DFT results

W4RhAl5 in P4/m, on the lattice of Ru4RhAl5 by SG4 => near-Fermi-level density of states (DOS, window half-width ≈ 0.2 eV) 0.575 states/eV per atom
Hf₃BC₃ in P4/mmm, no. 123 by MS-B86bl => near-Fermi-level density of states (DOS, window half-width ≈ 0.2 eV) 0.170 states/eV per atom
nitrogen(IV) oxide (NO₂) in P-1, no. 2 by sX-LDA => theoretical band-gap energy 4.13 eV
Ru5Al3 in P-6m2 by WC => near-Fermi-level density of states (DOS, window half-width ≈ 0.2 eV) 0.699 states/eV per atom
MnTiBa₂Se₆ in P-3m1, no. 164, ε_biax = +2.25% in the (0001) plane by DFT (r2SCAN) (remark: not the ground state) => near-Fermi-level density of states (DOS, window half-width ≈ 0.2 eV) 0.188 states/eV per atom, electron spin polarization in an energy window around EF 28.19 %, maximum site-projected spin moment 3.278 μ_B, strain energy per atom 7.141 meV atom⁻¹, avg. in-plane stress (+ = tension) 1.872 GPa
PbRb₂As₂ in Ibam, no. 72 by hybrid DFT (HSE06) => heat of formation -0.33 eV/atom
Ba₂TeH₂ in P-3m1, no. 164, at 8 GPa by BLYP => static k value 9.4
Co₅Mg in P-62m, no. 189 by PBEsol+SOC => theoretical band-gap energy 0.00 eV
HgPb₂STe₂ in Imm2, no. 44 by DFT-PBEsol => volume per atom 28.7 Å3/atom
Bi₂Sc₃ in R-3m, no. 166 by r²SCAN-L => near-Fermi-level density of states (DOS, window half-width ≈ 0.2 eV) 1.108 states/eV per atom
β1-trinickel silicide by DFT (r2SCAN) => heat of formation -0.44 eV/atom [lab value: formation enthalpy -148.5 kJ/mol (L12)]
Fr₂AsP₂ in Fmmm, no. 69 by DFT-PBEsol => volume per atom 37.4 Å3/atom